In6IrO12 (space group R-3) was studied in DFT (r2SCAN), where its heat of formation equals -1.59 eV per atom.